compound  space group  system  method  remark  result
tetragonal ordered CuS₀.₅Te₀.₅  P4mm, no. 99  -  r²SCAN+D3(BJ)  -  N(E) within ~0.4 eV of EF 0.586 states/eV per atom
geikielite (MgTiO₃)  R-3, no. 148  Te_Mg center, 1 in every 8 substituted  hybrid DFT (HSE06)  doubtful: it includes the strain energy of another functional's geometry  ΔE_sub 9.14 eV
Te2O3F2  P-1  sheet, 2 layers  DFT (LDA)  -  ionization potential (IP) 7.53 eV
Ti4Ru5Si  P4/mmm  (110) surface, 8.6 Å film  PET-OMAD-S (machine-learned potential)  -  E_surf 2.46 J m-2
orthorhombic Ta₆W₅Ru  Immm, no. 71  -  DFT (r2SCAN)  -  N(E) within ~0.4 eV of EF 0.549 states/eV per atom
orthorhombic Pd₂Ge₃  Pnma, no. 62  (001) facet, 9.5 Å thick film  optPBE-vdW  doubtful: it includes the strain energy of another functional's geometry  E_surf 1.14 J m-2
MgZrGe2O7  C2  neutral H interstitial, 33-atom cell  DFT (r2SCAN)  -  total spin moment ms of the cell 1 μ_B
hexagonal NbTe₂  P6₃/mmc, no. 194  free-standing 2D crystal, 1L nanosheet  rVV10  -  vacuum work function 4.75 eV